Simulation summary

| Formula | Space group | Method | Enthalpy of formation [eV atom⁻¹] | experiment |
|---|---|---|---|---|
| Mg₂ScGe | P4/mmm, #123 | MS0 | -0.36 | - |
| InSe | C2/m | vdW-DF2 | -0.50 | InSe (rhombohedral, R3m): formation enthalpy = -118 kJ/mol (298 K) |
| Ca₂Ag₃Au | R-3m, #166 | AM05 | -0.34 | - |
| CsRbHgO₂ | I4mm, #107 | LAK | -1.15 | - |